formula, case, method, result
pre-reactive complex for the silylation reaction YCl3 + Si2Cl6 → Y(SiCl3)Cl2 + SiCl4 in the gas phase, singlet spin state, ωB97X-D3(BJ), length of the Y–Cl bond that is cleaved in the reaction 2.47 Å; yttrium-chlorine bond order from Mayer analysis for the bond that the reaction breaks 0.89; length of the silicon–silicon bond that breaks during the reaction 2.33 Å; Mayer bond order of the Si-Si bond cleaved in the reaction 0.90; Y–Si distance (bond formed in the reaction) 4.02 Å; Y–Si Mayer BO (bond made in the reaction) 0.00
homogeneous gas reaction YCl3 + SiF2 → Y(SiClF2)Cl2 (bond insertion), -, ωB97X-D3(BJ), "R_Y–Cl (reacting bond in reactant 1) 2.43 Å; Y-Cl Mayer BO (reacting bond, reactant 1) 1.02; Y Hirshfeld charge (first reactant) 0.87 e"
gas-phase ligand-exchange reaction YCl3 + SiH3N(CH3)2 → Y(N(CH3)2)Cl2 + SiH3Cl, -, ωB97X-D3(BJ), "R_Y–Cl (reacting bond in reactant 1) 2.43 Å; Y-Cl Mayer BO (reacting bond, reactant 1) 1.02; Y Hirshfeld charge (first reactant) 0.87 e; d(Si–N) of the reacting bond in the second reactant 1.72 Å; Si-N Mayer BO (reacting bond, reactant 2) 1.11; Si Hirshfeld charge (reactant 2) 0.34 e"
reactant-complex minimum on the gas-phase potential energy surface for the protolysis YCl3 + CH3CH(CH3)OH → Y(CH3CH(CH3)O)Cl2 + HCl, singlet spin state, ωB97X-D3(BJ), length of the Y–Cl bond that is cleaved in the reaction 2.46 Å; yttrium-chlorine bond order from Mayer analysis for the bond that the reaction breaks 0.94; length of the H–O bond that is cleaved in the reaction 0.97 Å; hydrogen-oxygen bond order from Mayer analysis for the bond that the reaction breaks 0.94; Y–O distance (bond formed in the reaction) 2.29 Å; Y–O Mayer BO (bond made in the reaction) 0.33